DFT results

Crystal & Symmetry & Functional & Remark & Result \\
\hline
Ba6Ag2P & #14 & r²SCAN & - & main component V_zz of the EFG tensor at Ag 4.84 ×10²¹ V/m²; silver electric field gradient (EFG) asymmetry parameter 0.63; main component V_zz of the EFG tensor at P -0.69 ×10²¹ V/m²; phosphorus electric field gradient (EFG) asymmetry parameter 0.39 \\
PrPtGa & #62 & r²SCAN & - & N(E_F) including spin-orbit coupling 0.53 per eV per atom \\
C5H4BaN2O5 & #2 & r2SCAN+rVV10 & - & average net Bader charge per Ba atom 1.70 e; average net Bader charge per C atom 0.88 e; average net Bader charge per O atom -1.29 e; average net Bader charge per N atom -0.77 e; average net Bader charge per H atom 0.47 e \\
ZrRhSn & P-62c & r²SCAN & metallic, and in good metals electrons carry most of the heat & B/G 2.27; compressional wave velocity 5.19 km s⁻¹; S-wave velocity V_S 2.73 km s⁻¹; average elastic wave velocity v_m 3.05 km s⁻¹; θ_Debye 341 K; κ_ph,min 0.83 W/m-K \\
ScRhAgAu & #47 & r²SCAN & - & main component V_zz of the EFG tensor at Sc -1.50 ×10²¹ V/m²; scandium electric field gradient (EFG) asymmetry parameter 0.76; absolute value of the nuclear quadrupole coupling constant of scandium 7.97 MHz; max. NQR freq. (Sc) 1.60 MHz; main component V_zz of the EFG tensor at Rh -8.20 ×10²¹ V/m²; rhodium electric field gradient (EFG) asymmetry parameter 0.27 \\
NaInMo2O8 & #2 & r²SCAN & - & B/G 2.41; compressional wave velocity 3.75 km s⁻¹; S-wave velocity V_S 1.94 km s⁻¹; average elastic wave velocity v_m 2.17 km s⁻¹; θ_Debye 257 K; κ_ph,min 0.68 W/m-K \\
Sn3SbF9 & #57 & r²SCAN & - & elastic constant C11 19.1 GPa; elastic constant C12 10.4 GPa; elastic constant C13 12.2 GPa; elastic constant C22 33.3 GPa; elastic constant C23 16.3 GPa; elastic constant C33 31.8 GPa \\
C8H4F3N & #14 & r2SCAN+rVV10 & - & hole effective mass along the a axis 1.3 mₑ; hole mass along the b-axis 18 mₑ \\